When gaseous Mo(MeCp)2 (name: bis(methylcyclopentadienyl)molybdenum) is calculated with ωB97M-V//ωB97X-D3(BJ), the Mo 4d share of the extra electron's orbital in the relaxed anion is 73 %, the C 2p share of the extra electron's orbital in the relaxed anion is 25 % and the root-mean-square radius of the extra electron's orbital in the relaxed anion is 1.8 Å.

We ran ωB97M-V//ωB97X-D3(BJ) on gaseous MoOBr3 (name: tribromooxomolybdenum) and found that its Mo 4d share of the extra electron's orbital in the relaxed anion is 64 %, its Br 4p share of the extra electron's orbital in the relaxed anion is 29 %, its O 2p share of the extra electron's orbital in the relaxed anion is 4 % and its root-mean-square radius of the extra electron's orbital in the relaxed anion is 1.8 Å.

When gaseous MoO2Cl2(py) (name: dichlorodioxo(pyridine)molybdenum) is calculated with ωB97M-V//ωB97X-D3(BJ), the Mo 4d share of the extra electron's orbital in the relaxed anion is 61 %, the O 2p share of the extra electron's orbital in the relaxed anion is 19 %, the Cl 3p share of the extra electron's orbital in the relaxed anion is 13 %, the share of the extra electron's orbital in the relaxed anion that lies outside the free atoms' occupied shells is 5 % and the root-mean-square radius of the extra electron's orbital in the relaxed anion is 1.6 Å.

When gaseous MoF2Cl (name: chlorodifluoromolybdenum) is calculated with ωB97M-V//ωB97X-D3(BJ), the Mo 4d share of the extra electron's orbital in the relaxed anion is 65 %, the F 2p share of the extra electron's orbital in the relaxed anion is 13 %, the Mo 5s share of the extra electron's orbital in the relaxed anion is 11 %, the Cl 3p share of the extra electron's orbital in the relaxed anion is 6 %, the share of the extra electron's orbital in the relaxed anion that lies outside the free atoms' occupied shells is 4 % and the root-mean-square radius of the extra electron's orbital in the relaxed anion is 1.5 Å.

When gaseous MoO(NH2)2 (name: diamidooxomolybdenum) is calculated with ωB97M-V//ωB97X-D3(BJ), the Mo 4d share of the extra electron's orbital in the relaxed anion is 63 %, the Mo 5s share of the extra electron's orbital in the relaxed anion is 31 % and the root-mean-square radius of the extra electron's orbital in the relaxed anion is 1.8 Å.

We ran ωB97M-V//ωB97X-D3(BJ) on gaseous MoCp2 (name: bis(cyclopentadienyl)molybdenum) and found that its Mo 4d share of the extra electron's orbital in the relaxed anion is 73 %, its C 2p share of the extra electron's orbital in the relaxed anion is 26 % and its root-mean-square radius of the extra electron's orbital in the relaxed anion is 1.7 Å.

When gaseous MoCl2(OMe) (name: dichloro(methoxo)molybdenum) is calculated with ωB97M-V//ωB97X-D3(BJ), the Mo 4d share of the extra electron's orbital in the relaxed anion is 67 %, the Cl 3p share of the extra electron's orbital in the relaxed anion is 16 %, the Mo 5s share of the extra electron's orbital in the relaxed anion is 5 %, the O 2p share of the extra electron's orbital in the relaxed anion is 4 %, the share of the extra electron's orbital in the relaxed anion that lies outside the free atoms' occupied shells is 5 % and the root-mean-square radius of the extra electron's orbital in the relaxed anion is 1.6 Å.

We ran ωB97M-V//ωB97X-D3(BJ) on gaseous Mo(NtBu)(NMe2)2 (name: (tert-butylimido)bis(dimethylamido)molybdenum) and found that its Mo 4d share of the extra electron's orbital in the relaxed anion is 64 %, its Mo 5s share of the extra electron's orbital in the relaxed anion is 31 % and its root-mean-square radius of the extra electron's orbital in the relaxed anion is 1.8 Å.

When gaseous Mo(NtBu)Br2 (name: dibromo(tert-butylimido)molybdenum) is calculated with ωB97M-V//ωB97X-D3(BJ) (remark: a ground state's spin is unsure), the Mo 4d share of the extra electron's orbital in the relaxed anion is 58 %, the Br 4p share of the extra electron's orbital in the relaxed anion is 13 %, the N 2p share of the extra electron's orbital in the relaxed anion is 12 %, the Mo 5s share of the extra electron's orbital in the relaxed anion is 5 %, the share of the extra electron's orbital in the relaxed anion that lies outside the free atoms' occupied shells is 6 % and the root-mean-square radius of the extra electron's orbital in the relaxed anion is 1.8 Å.

We ran ωB97M-V//ωB97X-D3(BJ) on gaseous MoEtCl3 (name: trichloro(ethyl)molybdenum) and found that its Mo 4d share of the extra electron's orbital in the relaxed anion is 69 %, its Cl 3p share of the extra electron's orbital in the relaxed anion is 26 % and its root-mean-square radius of the extra electron's orbital in the relaxed anion is 1.7 Å.

We ran ωB97M-V//ωB97X-D3(BJ) on gaseous MoI3 (name: molybdenum triiodide) and found that its Mo 4d share of the extra electron's orbital in the relaxed anion is 58 %, its I 5p share of the extra electron's orbital in the relaxed anion is 39 % and its root-mean-square radius of the extra electron's orbital in the relaxed anion is 2.1 Å.